## 4H-SiC (P63mc), Rh on Si's site, 4H polytype, charge -1, spin 1, on the hexagonal site of Si, about Cs symmetry, nucleus: Rh with 4 C at 2.01 to 2.08 Å, part of the defect and with the most spin
r2SCAN on HSE06 geometries results
remark: transition-metal guests' couplings missed their lab check; the ground state is unsure; the orbital term is left out, and may be large
isotropic hyperfine constant a_iso of rhodium-103: 22.9 MHz
anisotropic ¹⁰³Rh hyperfine constant b (A∥ = a + 2b): 8.89 MHz

## clean Rh(111) surface, band of the antisymmetric deformation of CH3 bonded to Al (mixed with the antisymmetric deformation of CH3 bonded to Al and Rh; 3 modes per cell) at the reacting site after the step AlMe3 → AlMe2* + Me*, 1.0 nm² surface cell
r2SCAN+rVV10 results
remark: such values missed their lab check in r2SCAN+rVV10; the product may have lower forms
lower end of the band's harmonic frequency range: 1425 cm-1
harmonic wavenumber of the highest mode in the band: 1442 cm-1

## reaction HfCp2NCl* → HfCp2Cl* + N* on Hf/N-terminated HfN(100)
harmonic transition-state theory on rev-vdW-DF2 results
remark: this method missed its lab check on barriers; only an estimate, as no saddle converged
log10(k_1/s⁻¹), forward step, T = 200 °C: -15.1
log10(k_1/s⁻¹), forward step, T = 300 °C: -10.5
log10(k_1/s⁻¹), forward step, T = 400 °C: -7.3
log10 k_b (s⁻¹ per site, unit coverages) at 300 °C: 4.8

## clean Mo(110) surface, band of the B-F stretch of F bonded to B (one mode per cell) at the reacting site before the step F* + BF2* → BF3 (earlier: BF3 dissociates at its bond to F), 1.1 nm² surface cell
PBEsol results
remark: such values missed their lab check in r2SCAN+rVV10
ω_harm: 1191 cm-1

## Mg on Ga's site with added H near the interface of amorphous Al2O3 on β-Ga2O3(-201), 2.2 Å into the β-Ga2O3 from interface 1
HISS results
remark: one site in one model; shallow levels aren't counted; its depth differs with its charge
stable charge across the gap of β-Ga2O3: 0.00 e

## Ir_Ni defect 3.3 Å beneath the Ni/Si-terminated (010) surface of NiSi, indices refer to a cell with b < a < c
r2SCAN+rVV10 on rescaled rev-vdW-DF2 geometries results
remark: the same calculation in rev-vdW-DF2 missed its lab check on pure metals
substitution energy of Ir for Ni relative to solid Ir and ferromagnetic bulk Ni: -0.43 eV
energy of the impurity at this site relative to the same kind of site 5.0 Å deep (negative means more stable here): -0.01 eV

## β-gallium(III) oxide (C2/m, No. 12), point defect Au_Ga, charge +1, spin 1/2, on the Ga site with 6 O at a mean 2.00 Å, about C1 symmetry, nucleus: O with 3 Ga at 1.92 to 2.15 Å and 1 Au at 2.03 Å, 2.03 Å from the atom with the most spin
r2SCAN on HSE06 geometries results
remark: in a test radical the isotropic part was over 25% off the all-electron value
isotropic ¹⁷O HFCC: -14.8 MHz
uniaxial hyperfine constant b of the oxygen-17 nucleus (A∥ = a + 2b): -5.37 MHz

## amorphous multicomponent oxide with In, Ga and Zn cations in a mole ratio of 1:4:1, O atom (bonded to 2 Ga and 1 Zn; 2.83 Å from the defect) at an O vacancy (charge 0; the missing O was bonded to 3 Ga; nearest metals Ga at 1.2 Å, Ga at 1.7 Å, Ga at 3.0 Å, Zn at 3.1 Å and Ga at 3.5 Å)
HSE06 on r2SCAN geometries results
remark: such values missed their lab check; a learned potential made the glass
oxygen-17 quadrupolar coupling C_Q: 4.44 MHz

## BCl3 adsorbed on fluorinated bixbyite Y2O3(111), with 9.3 F per nm², coverage 0.52 per nm², intact
HSE06-D3//r2SCAN+rVV10 results
remark: not checked against measurements; one of several forms of this termination
adsorption energy, defined as E(adsorbate/surface) − E(surface) − E(free adsorbate): -2.89 eV

## bond scission in Ni(CH₂CHCH₂)₂* to give Ni(CH₂CHCH₂)* and CH₂CHCH₂* on Si-terminated NiSi₂(111) with a pre-existing I adlayer of 5.2 atoms per nm², supercell area of 1.15 nm²
harmonic transition-state theory on optB88-vdW//rev-vdW-DF2 results
remark: the same calculation in rev-vdW-DF2 missed its lab check on clean surfaces' barriers; may be too fast, as any rise to the separated fragments isn't counted
log10(k_1/s⁻¹), forward step, T = 200 °C: 11.8
log10(k_1/s⁻¹), forward step, T = 300 °C: 12.1
log10(k_1/s⁻¹), forward step, T = 400 °C: 12.3
log10 of the unblocked reaction probability per gas-surface encounter at 300 °C (no blocking by the layer): 0.0

## 2H-aluminum nitride, (Ga_Al + Vac_N) complex, charge +2, spin 1/2, about Cs symmetry, nucleus: Al with 4 N at 1.87 to 1.92 Å, 6.35 Å from the atom with the most spin, mean of 2 alike
DD-PBE0 on HSE06 geometries results
remark: rough, as it's sensitive to the k-mesh; the isotropic part lacks core polarization
isotropic component of the aluminum-27 hyperfine interaction: 8.75 MHz
b(²⁷Al) = (A_∥ − A_iso)/2: 0.46 MHz

## dissociation of adsorbed cyclo[CH(O)CHCHCHCHCH] into adsorbed C₆H₆ and O on the Ir(100) surface
rev-vdW-DF2 results
remark: this method missed its lab check
activation barrier relative to the adsorbed reactant: 0.27 eV

## rutile TiO2 with 3 P for Ti and 1 Li for Ti in 16 formula units, lowest arrangement found, stress-free, space group P1, the ideal rutile cell's axes a ≤ b
r2SCAN+rVV10 results
remark: not checked against measurements; the rutile cell can't hold a distortion that may lower it
unit-cell dimension a: 4.661 Å
lattice parameter b: 4.696 Å
cell length c: 2.934 Å
V/f.u.: 32.02 Å³
largest absolute difference between a cell angle and 90°: 3.8 deg

## amorphous gallium-zinc oxide (1:2 Ga:Zn), O atom (neighbours Ga at 1.86 Å (which has 4 O), Zn at 1.93 Å (4 O), Zn at 1.95 Å (4 O)), pristine structure from quench run 4, 1 eV line broadening, absolute energy scale set by the measured peak of ZnO
LAK with a full core hole on r2SCAN geometries results
remark: such values missed their lab check; a learned potential made the glass
O K-edge absorption threshold (taken at a cross-section of 0.25 Mb): 532.20 eV
O K-edge absorption centroid position in the 528–548 eV window: 538.47 eV
E_peak (O K-edge XAS, peak 1 of 4): 533.8 eV
photon energy of O K-edge absorption peak 2 of 4: 535.1 eV
E_peak (O K-edge absorption, peak 3 of 4): 537.7 eV
position of the 4th of 4 absorption peaks at the O K edge: 543.2 eV

## TiSi₂ (titanium disilicide) (Cmcm, No. 63), point defect Au_Ti, rich limits from the elemental reference phases or the onset of spontaneous vacancy formation, neglecting secondary compound phases
optB86b-vdW on r2SCAN geometries results
remark: not checked against measurements
defect formation energy of dissolved Au, Ti-rich chemical potentials, bulk Au reference: 4.31 eV
defect formation energy of dissolved Au, Si-rich chemical potentials, bulk Au reference: 2.61 eV

## reaction Mo((CH3)3CN)2(NH2)* → Mo((CH3)3CN)(NH2)* + (CH3)3CN* on Mo/N-terminated β-Mo2N(001)
harmonic transition-state theory on optB88-vdW//rev-vdW-DF2 results
remark: the same calculation in rev-vdW-DF2 missed its lab check on barriers; the program warned about an electronic state; only an estimate, as no saddle converged
log10(k_1/s⁻¹), forward step, T = 200 °C: 4.3
log10(k_1/s⁻¹), forward step, T = 300 °C: 5.9
log10(k_1/s⁻¹), forward step, T = 400 °C: 7.0
log10 k_b (s⁻¹ per site, unit coverages) at 300 °C: 4.2